First-principles data

[PBE0-D3(BJ)/SMD//B3LYP-D4] the aqueous reaction SiF(NH2)3 + H2O → NH3 + SiF(OH)(NH2)2, undissociated molecules at 1 mol/L in pure water, no explicit solvent (remark: checked against only a few measurements): ΔG_rxn at 25 °C = -45.3 kJ mol⁻¹
[DFT-HSE06] monoclinic zirconium dioxide [P21/c], point defect La_Zr, charge 0, spin 1/2, about C1 symmetry, nucleus: Zr with 7 O at 2.04 to 2.26 Å, 3.18 Å from the atom with the most spin (remark: a lower, rearranged state exists; the isotropic part is numerically unsure by about 3 MHz; the isotropic part lacks core polarization): a_iso(⁹¹Zr) = 4.41 MHz
[rev-vdW-DF2] AlCl3I on the Al-terminated (110) surface of Al3Ta (remark: this method missed its lab check; some starts fell apart, so it may be short-lived): reaction energy to form it from solid aluminum and gaseous HCl, HI and H2 = -6.11 eV
[r2SCAN on HSE06 geometries] periclase (magnesia), point defect V_Mg, charge +1, spin 3/2, about C2v symmetry, nucleus: O with 5 Mg at 2.01 to 2.05 Å, 3.07 Å from the atom with the most spin (remark: HSE06, which gave the structure, may spread the hole too far; in a test radical the isotropic part was over 25% off the all-electron value): ¹⁷O isotropic hyperfine coupling constant = -3.06 MHz, anisotropic ¹⁷O hyperfine coupling constant b (A∥ = a + 2b) = 2.30 MHz
[PBEsol ΔSCF on r2SCAN+rVV10 geometries] bare amorphous InGaZnO4, F atom (bonded to C; F-C 1.34 Å; one of 3 alike) of intact adsorbed hexafluoroacetylacetone (enol), coverage 0.86 per nm² (remark: not checked against measurements; one small patch, and a learned potential made the glass; at best metastable, as a reacted form is lower; a bond of the surface opens): chemical shift ΔEb of the F 1s photoelectron line against C-bonded F (1.34 Å from its heavy-atom neighbour) in hexafluoroacetylacetone vapour = -1.11 eV
[RPBE//rev-vdW-DF2] step CH3OH* + F* → CH3O* + HF* on Mo(110) with a preadsorbed F coverage of 10.7 nm⁻², 1.12 nm² of surface per periodic cell (remark: the layer rearranges into a lower form than its reference; the layer rearranges into a higher form than its reference, and a lower one may exist; the layer has a lower arrangement that the search missed; the top lies below the separated reactants or products): activation energy relative to the separately adsorbed reactants = -0.02 eV
[B2GP-PLYP-D3(BJ)//ωB97X-D3(BJ)] gaseous AlCp, name: (cyclopentadienyl)aluminium (remark: not checked against measurements): vertical ionization potential = 7.92 eV, AIE = 7.56 eV
[BEEF-vdW on rescaled rev-vdW-DF2 geometries] Pd substituting for one Ni atom at a depth of 1.7 Å in Ni/Si-terminated NiSi(111), unit cell with b < a < c (remark: the same calculation in rev-vdW-DF2 missed its lab check on pure metals): substitution energy ΔE_sub (Pd source: solid Pd, Ni sink: bulk ferromagnetic Ni) = 0.24 eV, segregation energy ΔE_seg referenced to a like site 4.0 Å beneath the surface (negative values favour this site) = -0.09 eV